First-principles data

[HSE06] Na2AgTl3S6 [C2/m] (remark: doubtful: the cell and its end members may not have kept one structure): energy of mixing from AgTlS2 and NaTlS2 in the R-3m structure = 1.063 meV/atom
[HSE06] NaAg2Tl3S6 [C2/m] (remark: doubtful: the reference from which the result counts may be unsound): energy of mixing from AgTlS2 and NaTlS2 in the R-3m structure = 1.083 meV/atom